Simulation summary

RPBE gives a single Ru adatom on Co(0001) with a quarter monolayer of S (remark: the added element's arrangement is assumed) a distance to the closest Co atom at the transition state for the easiest surface hop of 2.38 Å, a transition-state height above the clean surface's topmost atom, for the lowest-barrier hop of 0.32 Å, a Bader charge at the transition state of the lowest-barrier hop of 0.29 e and an absolute Hirshfeld spin moment of the adatom at the saddle point of the easiest hop of 2.20 μ_B.